DFT results

[SCAN+rVV10] Sn2STe3 [Cm, no. 8]: density of states within about 0.2 eV of the Fermi energy = 0.071 states/eV per atom
[AM05] NbRuAl [Cmcm, no. 63]: density of states within about 0.2 eV of the Fermi energy = 0.473 states/eV per atom
[rVV10] CuAu2AsTe4 [I-42m, no. 121]: density of states within about 0.2 eV of the Fermi energy = 0.504 states/eV per atom
[DFT (r2SCAN)] AuGeSiP3 [Cm, no. 8], in the AgGeSiP3 lattice: density of states within about 0.2 eV of the Fermi energy = 0.095 states/eV per atom
[DFT (LDA)] YRuSi [P4/nmm], on the lattice of YNiSi: density of states within about 0.2 eV of the Fermi energy = 0.751 states/eV per atom
[r2SCAN+rVV10] Zn2InGa [P4/mmm]: density of states within about 0.2 eV of the Fermi energy = 0.327 states/eV per atom
[rSCAN] PdNi2Al [P4/mmm, no. 123], under uniaxial strain of -1% in the [001] direction: density of states within about 0.2 eV of the Fermi energy = 0.641 states/eV per atom, ⟨v_F⟩ = 3.205 10⁵ m/s, spin polarisation of the electronic states near the Fermi level = -65.59 %, largest local magnetic moment (spin contribution) = 0.410 μB
[hybrid DFT (HSE06)] Y2Ir2Cu [Immm, no. 71], under uniaxial strain of -1.5% in the [010] direction: density of states within about 0.2 eV of the Fermi energy = 0.446 states/eV per atom, E_strained − E_unstrained = 1.581 meV per atom, uniaxial stress σ (positive in tension) = -1.643 GPa